Simulation summary

BLYP run on orthorhombic W₆MoTa (space group Cmmm) finished: formation enthalpy = -0.05 eV/atom
SOGGA run on LaZnSbN (space group R3m) finished: formation enthalpy = -0.71 eV/atom
DFT (r2SCAN) run on rhombohedral SrNa₄P₂ (space group R3̄m) finished: formation enthalpy = -0.65 eV/atom
hybrid DFT (HSE06) run on tetragonal ordered ZnS₀.₇₅Te₀.₂₅ (space group P4̄m2) (remark: doubtful: it includes the strain energy of another functional's geometry) finished: formation enthalpy = -0.84 eV/atom
r2SCAN+rVV10 run on tetragonal ordered Hf₀.₅Ti₀.₅NiGe₂ (space group P4mm) (remark: doubtful: it includes the strain energy of another functional's geometry) finished: formation enthalpy = -0.50 eV/atom
hybrid DFT (HSE06) run on orthorhombic Ga₂In₂LuN₅ (space group Imm2) finished: formation enthalpy = -0.43 eV/atom
DFT (r2SCAN) run on LaSc2In2N5 (space group Imm2) finished: formation enthalpy = -1.05 eV/atom
AM05 run on tetragonal Ni₃Co (space group I4/mmm) finished: formation enthalpy = 0.00 eV/atom
DFT (r2SCAN) run on CaP2N4 (space group Cc) finished: formation enthalpy = -0.97 eV/atom
hybrid DFT (HSE06) run on monoclinic PbIn₂Br₂I₂ (space group C2/m) finished: formation enthalpy = -0.77 eV/atom
DFT-PBEsol run on orthorhombic ordered ZrAl₀.₅In₀.₅ (space group Pmmm) finished: formation enthalpy = -0.41 eV/atom
DFT (LDA) run on triclinic FeGaN₈ (space group P1̄) (remark: doubtful: it includes the strain energy of another functional's geometry) finished: formation enthalpy = 0.08 eV/atom
LAK run on tetragonal Ru₃Ta₂Lu (space group P4/mmm) finished: formation enthalpy = -0.57 eV/atom
mBEEF run on tetragonal TiSi₄C₅ (space group I4̄m2) finished: formation enthalpy = -0.26 eV/atom
PBEsol+D3(BJ) run on monoclinic HgCd₂SeTeS (space group C2) finished: formation enthalpy = -0.35 eV/atom
vdW-DF3-opt1 run on Cu6SnWS8 (space group F-43m) finished: formation enthalpy = -0.48 eV/atom
r2SCAN+D3(BJ)+SOC run on tetragonal Zr₃ZnN₄ (space group I4/mmm) finished: formation enthalpy = -1.56 eV/atom
DFT (r2SCAN) run on monoclinic Cd₃LiCsO₄ (space group Cm) finished: formation enthalpy = -1.36 eV/atom
PET-MAD-S 1.6 (machine-learned potential) run on LaAlGe2 (space group P-3m1) finished: formation enthalpy = -0.63 eV/atom
BLYP run on orthorhombic Ni₃PtGe₂Si₂ (space group Amm2) (remark: doubtful: it includes the strain energy of another functional's geometry) finished: formation enthalpy = -0.08 eV/atom
r2SCAN+rVV10 run on tetragonal Al₄PdSi (space group P4/mmm) finished: formation enthalpy = -0.31 eV/atom
DFT (LDA) run on cubic HfScBa₂O₆ (space group Fm3̄m) finished: formation enthalpy = -3.43 eV/atom
r2SCAN+D3(BJ) run on triclinic As₂OSeS (space group P1) finished: formation enthalpy = -0.49 eV/atom
optB88-vdW run on rhombohedral TlLi₂SbBr₆ (space group R3̄) finished: formation enthalpy = -1.31 eV/atom